Formula; Space group; System; Method; Volume [Å³ per atom]
monoclinic SrCu2Sn2Bi4; P2_1/m, #11; -; r²SCAN; 28.0
orthorhombic Zr2WCrB2N2; Amm2, #38; ISPIN = 1; r²SCAN; 10.7
monoclinic Ti3WN6; P2/m, #10; -; r²SCAN; 11.7
Cu5InSe4; Pmc21; -; r2SCAN+rVV10; 19.4